| compound | space group | theory | Mn orbital magnetic moment (spin quantization axis along c) [μB] | μ_orb of Mn (spins ∥ a) [μB] | μ_orb of Cr (spins ∥ a) [μB] |
|---|---|---|---|---|---|
| Mn2CrF6 | P42/mnm | r²SCAN + SOC | 0.002 | 0.002 | -0.017 |